Computed values

When gaseous Ti(SiMe3)(OMe)3⁻ (doublet, anion of: trimethoxo(trimethylsilyl)titanium) is calculated with ωB97X-D3(BJ), the largest ∠O–Ti–Si is 106 degrees.